- powellite (CaMoO4), (001) surface, 8.5 Å thick film: DFT-PBEsol E_vac − E_VBM 7.43 eV
- theta-Al2O3, (100) surface, 17.4 Å thick film: DFT (LDA) E_vac − E_VBM 7.24 eV